First-principles data

Q: What does r2SCAN meta-GGA give for Ba2NiPtGe6 (Amm2)?
A: The mean separation ⟨d⟩ between platinum and its 5 closest neighbors is 2.553 Å.

Q: What does DFT (PBEsol) give for Ca2Nb4IrPt3 (Amm2)?
A: The mean separation ⟨d⟩ between platinum and its 5 closest neighbors is 2.619 Å.